First-principles data

At the r²SCAN+rVV10 level, Cs2Mo3As3 [P-6m2, #187] shows an energy of formation of -0.44 eV/atom.
At the r²SCAN level, GaOF [Pmn2_1, #31] shows a volume of 10.5 Å³/atom.
At the r²SCAN level, Ba3Nb6Si4O26 [P31m, #157] shows a density of 4.51 g/cm³, an energy above competing phases of -17 meV/atom and a cohesive energy of 6.63 eV/atom.
At the GW (G₀W₀@r²SCAN) level, ordered K0.5Na0.5B5C [P4/nmm, #129] shows a computed band gap of 2.25 eV.
At the HSE06 level, Ra2IF3 [P-3m1, #164] shows a computed least direct gap of 5.55 eV.
According to r²SCAN+rVV10, InGeTe3 [R-3, #148] has a density of 5.95 g/cm³, an energy above competing phases of -27 meV/atom and a cohesive energy of 3.11 eV/atom.
According to r²SCAN+rVV10 with independent particles and HSE06's gap, where absorption reaches 1 per μm, Rb2Hg3Sn2F12 [R-3, #148] has a photon energy at which absorption reaches 1 per μm of 3.19 eV.
At the r²SCAN level, ThMgTl [P-62m, #189] shows a density of 9.32 g/cm³, an energy above competing phases of 9 meV/atom, a cohesive energy of 3.45 eV/atom and a states at Fermi level of 0.49 per eV per atom.
According to GGA-PBEsol, Zr2CuZn [Fm-3m, #225] has a net moment of 0.00 μB/atom.
According to r²SCAN, LaNiAsH [P4/nmm, #129] has a plasma energy in r2SCAN of 3.40 eV, a resistivity at 300 K of a square wire 8 nm wide in r2SCAN of 119.5 μΩ cm, a phonon-limited resistivity at 77 K by Ziman's formula in r2SCAN of 25.04 μΩ cm, a rise of the phonon-limited resistivity with temperature at 300 K of 0.35 % per K, a Drude lifetime of the electrons at 300 K in r2SCAN of 3.6 fs and a ratio of the highest to the lowest resistivity by direction in r2SCAN of 1.26.
According to GGA-PBEsol, KNaSn2O3 [Cm, #8] has a depth of the polar well of 41.4 meV per atom and a barrier to reversing the polarisation of 41.4 meV per atom.
According to r²SCAN+rVV10, Cs2LuBrF4 [P4/mmm, #123] has a computed band gap of 4.39 eV.